Crystal & Space group & Case & Theory & Remark & Calculated widest DOS gap near the Fermi level E$_F$ [eV] & Calculated energy gap between occupied and unoccupied states [eV] \\
\hline
Na3BS3 & C2/c & - & HLE16 & - & 3.410 & 3.410 \\
hexagonal-diamond Ge & P63/mmc & Mn substituting for Ge, 1 in 48 & LC-ωPBE & doubtful & 3.966 & 3.966 \\